CaLaLuO$_2$F$_4$ (P3m1, no. 156); HSE06; calculated energy gap: 6.27 eV
SnTeO$_4$F$_2$ (P$\bar{4}$2$_1$m, no. 113); HSEsol; calculated energy gap: 3.61 eV
Na$_2$IrB (Immm, no. 71); HSE06; calculated energy gap: 0.00 eV
Ga$_2$CrS$_4$ (I$\bar{4}$, no. 82); HSE06; calculated energy gap: 2.40 eV
Rb$_4$Sn$_2$Te$_7$ (C2, no. 5); HSE06; calculated energy gap: 1.73 eV
Ca$_3$Pd$_{15}$Bi$_2$ (P4/mmm, no. 123); r2SCAN; calculated energy gap: 0.00 eV
Sr3SnSe3S (R3m); DD-RSH-CAM with spin-orbit coupling; calculated energy gap: 1.11 eV
Ce$_2$Y$_{15}$Ta$_5$Tc$_2$O$_{42}$ (P1, no. 1); HSE06; calculated energy gap: 0.00 eV
Ga$_7$As$_3$O$_{18}$ (P2$_1$/c, no. 14); G0W0 with spin-orbit coupling; calculated energy gap: 4.51 eV
PrNiF$_6$ (P$\bar{1}$, no. 2); r²SCAN+U (remark: 4f levels left out); calculated energy gap: 1.28 eV
Zn$_3$Ga$_6$AlGe$_3$N$_{13}$ (P6$_3$, no. 173); HSE06; calculated energy gap: 2.81 eV
W$_3$Tc$_7$CoSi$_5$ (R3m, no. 160); r2SCAN; calculated energy gap: 0.00 eV